formula & symmetry & method & energy above the ground-state hull [meV per atom] & E_coh per atom [eV per atom] & crystallographic density D_x [g/cc] & total moment μ_tot [μB per formula unit] & DFT+SOC formation energy [eV per atom] \\
\hline
LiCmTe2 & R-3m, #166 & r2SCAN+rVV10 & 0.0 & 4.13 & 7.19 & 0.00 & -1.414 \\